Calculated properties

Q: What does rev-vdW-DF2 give for the reaction Al(C2H5)Cl2* → Al(C2H5)Cl* + Cl* on Al/Sc-terminated Al3Sc(111)?
A: The Al-Cl distance in the transition state (breaking bond) is 3.32 Å, the magnitude of the transition state's imaginary frequency (rigid slab) is 41 cm-1, the net Bader charge on the adsorbate in the transition state is -1.24 e and the zero-point correction to the forward barrier is -0.01 eV.

Task: estimate the rev-vdW-DF2 result for the reaction Al(CH3)2Cl* → Al(CH3)2* + Cl* on Al-terminated γ-TiAl(110) precovered with 8.8 Cl per nm² (1.37 nm² cell) (remark: the barrier may be far too high, as the path may not begin at the reactant's lowest pose; the surface itself rearranges; counts from the reactant's rearranged layer; the search may have missed a lower arrangement of the layer; may include a further rebuilding of the surface; the layer is metastable; getting through the layer probably has a higher barrier).
Answer: Al-Cl distance in the transition state (breaking bond) 2.94 Å, magnitude of the transition state's imaginary frequency (rigid slab) 73 cm-1, net Bader charge on the adsorbate in the transition state -1.06 e and zero-point correction to the forward barrier 0.03 eV

Task: estimate the rev-vdW-DF2 result for dissociation of adsorbed Al(CH<sub>3</sub>)<sub>2</sub>ClI into Al(CH<sub>3</sub>)<sub>2</sub>I* and Cl* on Al-terminated θ-CuAl<sub>2</sub>(001) (remark: a lower path, on which other bonds change too, may exist).
Answer: Al-Cl distance in the transition state (breaking bond) 2.69 Å, magnitude of the transition state's imaginary frequency (rigid slab) 90 cm-1, net Bader charge on the adsorbate in the transition state -1.02 e and zero-point correction to the forward barrier -0.02 eV

Q: What does rev-vdW-DF2 give for the reaction AlBrCl* → AlBr* + Cl* on Al-terminated Al3Ti(110)?
A: The Al-Cl distance in the transition state (breaking bond) is 3.23 Å, the magnitude of the transition state's imaginary frequency (rigid slab) is 67 cm-1, the net Bader charge on the adsorbate in the transition state is -1.01 e and the zero-point correction to the forward barrier is -0.01 eV.

Q: What does rev-vdW-DF2 give for *Al(Me-amd)Cl → *Al(Me-amd) + *Cl on CoAl(110) (Al/Co termination) (Me-amd: N,N'-dimethylacetamidinate)?
A: The Al-Cl distance in the transition state (breaking bond) is 2.60 Å, the magnitude of the transition state's imaginary frequency (rigid slab) is 65 cm-1, the net Bader charge on the adsorbate in the transition state is 0.43 e and the zero-point correction to the forward barrier is -0.01 eV.

Q: What does rev-vdW-DF2 give for the reaction Al(CH3)Cl* → Al(CH3)* + Cl* on Al/Ir-terminated IrAl(110)?
A: The Al-Cl distance in the transition state (breaking bond) is 2.67 Å, the magnitude of the transition state's imaginary frequency (rigid slab) is 87 cm-1, the net Bader charge on the adsorbate in the transition state is 0.58 e and the zero-point correction to the forward barrier is -0.01 eV.

Q: What does rev-vdW-DF2 give for *AlHCl<sub>2</sub> → *AlHCl + *Cl over Ir(111)?
A: The Al-Cl distance in the transition state (breaking bond) is 3.25 Å, the magnitude of the transition state's imaginary frequency (rigid slab) is 35 cm-1, the net Bader charge on the adsorbate in the transition state is 0.78 e and the zero-point correction to the forward barrier is -0.02 eV.

Task: estimate the rev-vdW-DF2 result for the surface reaction Al(CH<sub>2</sub>CHCH<sub>2</sub>)Cl<sub>2</sub>_ads → Al(CH<sub>2</sub>CHCH<sub>2</sub>)Cl_ads + Cl_ads on RhAl(110), Al/Rh termination.
Answer: Al-Cl distance in the transition state (breaking bond) 2.68 Å, magnitude of the transition state's imaginary frequency (rigid slab) 43 cm-1, net Bader charge on the adsorbate in the transition state 0.00 e and zero-point correction to the forward barrier -0.01 eV

Q: What does rev-vdW-DF2 give for the elementary step AlCl₄* → AlCl₃* + Cl* at the Al/Ni-terminated (110) surface of NiAl?
A: The Al-Cl distance in the transition state (breaking bond) is 2.29 Å, the magnitude of the transition state's imaginary frequency (rigid slab) is 94 cm-1, the net Bader charge on the adsorbate in the transition state is -0.79 e and the zero-point correction to the forward barrier is -0.01 eV.

Task: estimate the rev-vdW-DF2 result for Al(C<sub>2</sub>H<sub>5</sub>)<sub>2</sub>Cl* → Al(C<sub>2</sub>H<sub>5</sub>)<sub>2</sub>* + Cl* on the Al-terminated RuAl(100) surface (remark: the saddle has no imaginary mode on a rigid slab).
Answer: Al-Cl distance in the transition state (breaking bond) 3.92 Å, net Bader charge on the adsorbate in the transition state -0.52 e and zero-point correction to the forward barrier -0.02 eV

Task: estimate the rev-vdW-DF2 result for *Al(CH<sub>3</sub>)Cl<sub>2</sub> → *Al(CH<sub>3</sub>)Cl + *Cl over Ni(111).
Answer: Al-Cl distance in the transition state (breaking bond) 3.41 Å, magnitude of the transition state's imaginary frequency (rigid slab) 61 cm-1, net Bader charge on the adsorbate in the transition state 0.18 e and zero-point correction to the forward barrier -0.01 eV

Task: estimate the rev-vdW-DF2 result for AlBrCl<sub>2</sub>* → AlBrCl* + Cl* on the Al-terminated Al<sub>3</sub>Ta(110) surface.
Answer: Al-Cl distance in the transition state (breaking bond) 5.19 Å, magnitude of the transition state's imaginary frequency (rigid slab) 20 cm-1, net Bader charge on the adsorbate in the transition state -1.23 e and zero-point correction to the forward barrier -0.01 eV